Computed values

Within r2SCAN meta-GGA, Os on the Ti site (Os_{Ti}) in rutile titanium(IV) oxide (spin-polarized, total moment 1 μB at charge state +3 and 2 μB at charge state +2) (remark: depends on the cell's size; the host also self-traps holes; such energies were too low in their lab check) is found to have a vertical emission energy if radiative (hole capture at charge +2) of 0.13 eV and a vertical photoionization energy (hole release from charge +3) of 1.38 eV.
the reaction Rh(cod)(Cp)* → Rh(cyclo[CCH2CH2CHCHCH2CH2CH])(Cp)* + H* on Rh(211) precovered with 7.9 NH per nm² (1.78 nm² cell, cod: 1,5-cyclooctadiene) was studied in RPBE//rev-vdW-DF2 (remark: it binds differently on the clean surface), where its energy of the transition state less that on the clean surface, both relative to the gas equals 1.84 eV.
the reaction Co(Me-amd)2* → Co(CH3NC(CH3)NCH2)(Me-amd)* + H* on Co/Si-terminated CoSi(100) precovered with 5.1 CH3 per nm² (1.56 nm² cell, Me-amd: N,N'-dimethylacetamidinate) was studied in rev-vdW-DF2 (remark: this method missed its lab check on clean surfaces' barriers), where its activation barrier from the adsorbed reactant equals 1.15 eV and its energy of the transition state relative to the gas-phase reactant equals -1.91 eV.
A Si atom (bonded to 1 O at 1.63 Å and 3 Si at 2.35 to 2.43 Å; 3.5 Å from the defect's centre; 0.7 Å into the Si from the interface) at an O vacancy with added 2 H (charge +2; 1.0 Å into the amorphous Al2O3 from the interface) in a stack of Al₂O₃-covered Si(001) was studied in HSE06 ΔSCF (remark: atoms' shifts narrowly missed their lab check; one small model of the interface; includes a wider rearrangement of the stack; the passivant doesn't stay bonded at the defect; the frozen core made Si's shifts 12% too large in test molecules), where its core-level Si 2p binding-energy shift (relative to the mean line inside the Si without the defect) equals 0.88 eV.
AlN(0001) with F:Al(top) = 3:4 after 6.0 HF per nm² have adsorbed (lateral cell area of 1.00 nm²) was studied in r2SCAN+rVV10 (remark: a rebuilt layer, which a real surface needn't reach; from a provisional projection; the polar slab has an unscreened field), where its mean ICOHP of the intact back bonds to F, N before the modification (lifted surface Al bonded to 2 F of the added atoms) equals -5.48 eV and its mean ICOHP of the intact back bonds to F, N after the modification (lifted surface Al bonded to 2 F of the added atoms) equals -4.80 eV.
Within rev-vdW-DF2//r2SCAN+rVV10, the reaction O-SiH3* + H2O → O-SiH2(OH)* + H2 (co-reactant's ligand exchange; following O-H* + SiH3(NiPr2) → O-SiH3* + HNiPr2; the grafted Si is bonded to two O of the surface) on hydroxylated HfO₂(1̄11) of the monoclinic phase, with 2.3 terminal and 2.3 bridging OH groups per nm² (periodic cell with a 1.31 nm² cross section) (remark: not checked against measurements) is found to have an adsorption energy before reaction (negative if bound) of -1.26 eV and a reaction energy (from the separated reactants to the separated products) of -1.65 eV.
Within DFT (PBEsol), random substitution of iridium by niobium in iridium (Ir) (space group Fm3̄m, no. 225) (N_defects/N_sites = 2.9/100) is found to have a density of states at the Fermi level of 0.88 states/(eV atom).
Within ωB97X-D3(BJ), the homogeneous gas reaction in which GaHF₂ and SiH₄ swap ligands to yield GaH₂F and SiH₃F is found to have a Ga-H distance (new bond in the first product) of 1.55 Å, a Ga-H Mayer bond order (new bond in the first product) of 0.96, a Hirshfeld charge on the Ga in the first product of 0.54 e, a Si-F distance (new bond in the second product) of 1.61 Å, a Si-F Mayer bond order (new bond in the second product) of 1.06 and a Hirshfeld charge on the Si in the second product of 0.43 e.
subsurface interstitial S under the Si-terminated ZrSi2(021) surface (axes c < a < b, 1.6 S atoms/nm², most stable site up to 2.58 Å deep) was studied in rev-vdW-DF2 (remark: metastable, as a structure with a displaced host atom lies over 1 eV lower), where its vibrational frequency of S in the fixed host (lowest of three modes) equals 158 cm⁻¹, its vibrational frequency of S in the fixed host (middle of three modes) equals 308 cm⁻¹ and its vibrational frequency of S in the fixed host (highest of three modes) equals 473 cm⁻¹.
Within LAK on r2SCAN geometries, an O atom (bonded to 1 In and 3 Zn; 3.87 Å from the defect) at interstitial H (charge -1; as H on metal; nearest metals Zn at 1.6 Å, Zn at 1.7 Å, Zn at 2.7 Å, In at 2.9 Å and Zn at 3.2 Å) in amorphous In-Zn mixed oxide with a molar In-to-Zn ratio of 1:3 (remark: such values missed their lab check; a learned potential made the glass; usually not the lowest form at this charge; includes a lasting rearrangement of the glass) is found to have a quadrupole coupling C_Q of ¹⁷O of 2.73 MHz.
Ag on Pt's site in PtAl2 (space group Fm-3m) was studied in PBEsol on r2SCAN geometries (remark: not checked against measurements), where its solution energy (against bulk Ag and bulk Pt) equals 2.41 eV.
Within HSE06 hybrid DFT, Te on the O site (Te_{O}) in α-aluminum(III) oxide (space group R3̄c, no. 167) (spin-polarized, total moment 1 μB at charge state -1 and 0 μB at charge state -2) (remark: one charge is never the lowest (negative U)) is found to have a mass-weighted displacement ΔQ between the charge states (-1/-2) of 1.78 amu^½ Å and a largest displacement of an atom between the charge states (-1/-2) of 0.17 Å.
h-BN-like ZnO with 8.33% Be substitution on the cation sublattice, layers constrained to be planar (on a wurtzite-phase (0001) template at -3% epitaxial strain, single quasirandom Zn₄₄Be₄O₄₈ supercell) was studied in r2SCAN meta-GGA (remark: not checked against measurements), where its lattice constant a equals 3.092 Å and its lattice constant c equals 5.712 Å.
Vacancy-mediated Ti diffusion in molybdenum hemicarbide (Mo₂C) (space group Pbcn, no. 60) (on the Mo site, paired with a V_Mo, axes a < c < b, rich limits from the pure elements or spontaneous vacancy formation, competing phases ignored) was studied in r2SCAN meta-GGA (remark: this method missed its lab check; diffusion in real samples may be far faster), where its activation energy of diffusion with equilibrium vacancies (Mo-rich) equals 5.17 eV and its activation energy of diffusion with equilibrium vacancies (C-rich) equals 4.92 eV.
Within r2SCAN meta-GGA, Mo substituting for Cu at the Σ5 (310)[001] symmetric tilt grain boundary in θ-CuAl2 (1.1 solute atoms/nm²) (remark: may include another fault beside the boundary; a lower, rearranged form isn't counted) is found to have a shortest Mo-Al distance of 2.59 Å, a shortest Mo-Cu distance of 2.60 Å and an expansion normal to the boundary, relative to the clean one of 0.05 Å.
Within harmonic transition-state theory on rev-vdW-DF2, the reaction MoH2Cp2* → MoHCp2* + H* on Mo(110) precovered with 1.7 (Cp) per nm² (1.75 nm² cell) (remark: this method missed its lab check on clean surfaces' barriers; an adsorbate's ring lies on the surface, and has nearly left its metal; may be too fast, as any rise to the separated fragments isn't counted) is found to have a log10 of the forward rate constant in s⁻¹ (200 °C) of 11.4, a log10 of the forward rate constant in s⁻¹ (300 °C) of 11.7 and a log10 of the forward rate constant in s⁻¹ (400 °C) of 11.9.